{"compound": "O vacancy near the SiO2/Si0.5Ge0.5(001) interface, Si0.5Ge0.5 coherently strained to Si", "system": "0.9 Å into the Si0.5Ge0.5 from interface 1, total charge 0, reaction: Si-Si + H2O → Si-OH + H-Si", "method": "r2SCAN+rVV10", "remark": "one path at one site in one model; the bonds that change differ from those named; not checked against measurements", "apparent activation energy relative to the separated neutral site and gas-phase H2O [eV]": 0.00, "energy of the reaction-path end point relative to the neutral site and H2O at infinite separation [eV]": -1.49}
{"compound": "non-defective Al-O bond near the Al2O3-on-Si(001) interface", "system": "1.8 Å into the amorphous Al2O3 from interface 1, the upper (001) face of Si against Al2O3, total charge 0, reaction: Al-O + H2O → Al-OH + H-O", "method": "r2SCAN", "remark": "one path at one site in one model; an end point may not be fully relaxed; more than one step, with one saddle converged; not checked against measurements", "apparent activation energy relative to the separated neutral site and gas-phase H2O [eV]": 0.36}
{"compound": "regular near-interface Hf-O bond for (100)-oriented orthorhombic HfO2 on amorphous SiO2", "system": "0.6 Å into the orthorhombic HfO2 from interface 1, total charge 0, reaction: Hf-O + H2O → Hf-OH + H-O", "method": "HSE06", "remark": "one path at one site in one model; a route with other bond changes is lower; not checked against measurements", "apparent activation energy relative to the separated neutral site and gas-phase H2O [eV]": 0.50}